Simulation summary

According to PBEsol on r2SCAN+rVV10 geometries, an unsupported 6-cation-layer (111) slab cleaved from ferroelectric o-HfO₂ (Pca21) (polar axis c, 1×2 cell, with 2 × (OH⁻ added on the positive face and H⁺ added on the negative face), doped with 2 La for Hf and 1 O vacancy per 90 Å² cell, dopants in the outermost cation layer at the polarization's positive face) (remark: the same calculation in r2SCAN+rVV10 missed its lab check) has a segregation energy from the film's middle (negative if favorable) of -2.151 eV per La.
According to r2SCAN on r2SCAN+rVV10 geometries, a freestanding (-111)-oriented monoclinic ZrO₂ (P21/c) thin film with a thickness of 6 cation layers (bare, doped with 1 La for Zr and 1 F for O per 44 Å² cell, dopants in the second cation layer) (remark: the same calculation in r2SCAN+rVV10 missed its lab check) has a segregation energy from the film's middle (negative if favorable) of -0.133 eV per La.
According to one-shot HSE06 on r2SCAN+rVV10 orbitals and geometries, an unsupported 6-cation-layer (111) slab cleaved from ferroelectric o-Hf₀.₅Zr₀.₅O₂ (Pca21) (polar axis c, Hf and Zr in alternate planes, with 1 × (OH⁻ added on the positive face and H⁺ added on the negative face), doped with 2 La for Hf and 1 O vacancy per 45 Å² cell, dopants in the outermost cation layer at the polarization's positive face) (remark: the same calculation in r2SCAN+rVV10 missed its lab check; the doped film is only metastable with the dopants in the middle) has a segregation energy from the film's middle (negative if favorable) of -1.348 eV per La.